According to PET-MAD-S 1.6 (machine-learned potential), Al2NP in No. 31 has a G_VRH of 65.85 GPa, an E_VRH of 168.4 GPa, a VRH Poisson's ratio of 0.278, a Vickers hardness (empirical model) of 9.943 GPa, a longitudinal sound speed in the polycrystalline material of 8.746 km/s and a speed of sound (shear waves, polycrystal) of 4.846 km/s.
According to PBEsol, InGa2PSb2 in No. 156 (remark: metallic, and in good metals electrons carry most of the heat; the lattice part leaves out scattering by electrons, so may be too high) has a lowest q = 0 optical phonon frequency ν_opt (minus sign if imaginary) of 32.15 1/cm, an average lattice thermal conductivity at room temperature of 5.986 W m-1 K-1, a κ_L perpendicular to c at room temperature of 6.654 W m-1 K-1 and a lattice thermal conductivity (κ_xx + κ_yy + κ_zz)/3 at room temperature with one isotope per element of 6.027 W m-1 K-1.
At the rMS-RPBEl level, delta-WN in P-6m2 (+5.4% shear strain between [1-100] and [11-20]) shows a density of states N(E) averaged over approximately E_F ± 0.2 eV of 0.517 states/eV per atom, a ⟨v_F⟩ of 7.059 10⁵ m/s, a strain energy of 22.30 meV atom⁻¹ and a tangential stress of 12.50 GPa.
At the r2SCAN level, Rb3LaI6 in No. 12 shows a direction-averaged optical dielectric constant of 2.905 and a n_∞ (orientational average) of 1.704.
At the mTASK level, Li3TaTe4 in No. 215 shows an orientationally averaged effective hole mass (harmonic average) of 1.343 m₀.
According to PBEsol, Cu3YAl2O6 in C2/m has a G_VRH of 61.72 GPa, an E_VRH of 163.7 GPa, a highest Γ-point phonon frequency of the simulation cell of 733.5 1/cm, a VRH Poisson's ratio of 0.326, a longitudinal sound speed in the polycrystalline material of 6.782 km/s and a speed of sound (shear waves, polycrystal) of 3.449 km/s.
According to vdW-DF2, NaCuS in No. 194 has an E_form of -0.8 eV atom⁻¹.
According to PBEsol, Cd2Zn4S3Se3 in No. 156 has a Debye temperature from elastic wave velocities of 259.6 K.
At the optPBE-vdW level, AlGeTe3 in No. 162 shows a CBM effective mass of 0.10 m₀.
At the HSE06+D3(BJ) level, 1T-HfSe2 in No. 164 shows an average volume per atom of 23 A^3/atom.
According to PET-MAD-S 1.6 (machine-learned potential), Pd6Ag2B in No. 225 has a G_VRH of 48.79 GPa, an E_VRH of 131.3 GPa, a single-crystal elastic constant C11 of 193.8 GPa, a single-crystal elastic constant C12 of 115.2 GPa, a single-crystal elastic constant C44 of 56.34 GPa and a VRH Poisson's ratio of 0.345.
At the PET-MAD-S 1.6 (machine-learned potential) level, hexagonal Y2O3 in No. 164 (+2.25% uniaxial strain along [1-100]) shows a strain energy of 1.194 meV atom⁻¹ and a uniaxial stress (+ tensile, − compressive) of 1.135 GPa.
According to PBEsol, V2AlO in P63/mmc has an intrinsic resistivity at 300 K of 48 uOhm cm.
At the PBEsol level, TiAu5 in No. 65 (at 15 GPa) shows a total magnetic moment per atom of 0.1 μB/atom.
According to vdW-DF-cx, ScBrCl2 in No. 1 has a computed bandgap of 3.2 eV.
At the PBEsol level, In2Al3Sb5 in No. 44 (remark: without LO-TO splitting) shows a highest-frequency Γ mode without LO–TO splitting of 307 1/cm.
At the HSE06 level, CrSi2 in Fddd (+2% biaxial strain in the (001) plane) shows a d_max from Si to its first coordination shell of 2.585 Å and a lattice strain Δd/d_0 of the (001) planes of -1.734 %.
At the EAM (force field) level, Ti2PdAl3 in No. 166 (remark: doubtful: it relaxed to a cell whose proportions differ from the given one's by over 8%) shows an average volume per atom of 17 A^3/atom.
According to r2SCAN, Sr4CoCuAg2N2 in No. 139 has an a-axis length of 7.659 Å, a ρ of 5.520 g/cm^3 and an avg. NN distance r_NN of 2.464 Å.
At the r2SCAN level, Ba2InO3Br in No. 129 (+2% biaxial strain in the (001) plane) shows a lowest q = 0 optical phonon frequency ν_opt (minus sign if imaginary) of 37.84 1/cm, a direction-averaged optical dielectric constant of 4.008 and a n_∞ (orientational average) of 2.002.
According to r2SCAN, ZrW2AlC2 in No. 194 (on the lattice of ZrTa2AlC2) (remark: doubtful) has a phonon contribution to the basal-plane electrical resistivity at room temperature of 105.4 uOhm cm, a phonon-limited resistivity along the c axis at room temperature of 189.9 uOhm cm, an electron-phonon coupling constant λ of 1.159 and an electronic mean free path ℓ at room temperature of 1.371 nm.
At the MACE-MPA-0 (machine-learned potential) level, Cs2Sb2OTe3 in No. 1 shows an average volume per atom of 44 A^3/atom.
At the SCAN level, MgPb2SnS4 in P2/m shows an average volume per atom of 24 A^3/atom.
At the r2SCAN level, AlInN2 in No. 115 shows a lowest q = 0 optical phonon frequency ν_opt (minus sign if imaginary) of 210.1 1/cm, a direction-averaged optical dielectric constant of 5.668 and a n_∞ (orientational average) of 2.381.
At the r2SCAN level, PdAlO2 in R-3m shows a density of states N(E) averaged over approximately E_F ± 0.2 eV of 0.110 states/eV per atom, a free-carrier plasma energy averaged over all directions of 4.048 eV, a Drude ħω_p (ab-plane component) of 4.899 eV, an ω_p ∥ c of 1.073 eV, a directionally averaged resistivity–mean free path product of 23.20 10⁻¹⁶ Ω m² and a basal-plane ρλ of 15.84 10⁻¹⁶ Ω m².
At the PET-OMat-S (machine-learned potential) level, Mg4S2SeTe in C2/m shows a bulk modulus B_0 of 59 GPa.
At the r2SCAN level, CaMg2VO4 in No. 65 (remark: not the ground state) shows a highest Γ-point phonon frequency of the simulation cell of 576.9 1/cm, a largest local spin magnetic moment μ_spin of 2.348 Bohr magnetons and a mixing energy relative to Mg3VO4 and Ca3VO4 in the Cmmm structure of 68.86 meV atom⁻¹.
According to HSEsol, ZrNbMo4 in No. 164 (remark: without LO-TO splitting) has a highest-frequency Γ mode without LO–TO splitting of 277 1/cm.
According to SevenNet-l3i5 (machine-learned potential), Ca2V2O7 in No. 2 has an average volume per atom of 14 A^3/atom.
According to PET-OMAD-S (machine-learned potential), Sr3CaN2Br2 in No. 6 has an E_form of -1.5 eV atom⁻¹.
At the HSE06 level, CsNaOsO4 in No. 82 (-0.5% biaxial strain in the (100) plane) shows a computed minimum vertical band gap of 2.645 eV.
At the PBEsol level, NbWRuC in P-6m2 shows a lowest q = 0 optical phonon frequency ν_opt (minus sign if imaginary) of 52.45 1/cm, a phonon contribution to the basal-plane electrical resistivity at room temperature of 29.06 uOhm cm, a phonon-limited resistivity along the c axis at room temperature of 51.66 uOhm cm, an electron-phonon coupling constant λ of 0.664 and an electronic mean free path ℓ at room temperature of 3.116 nm.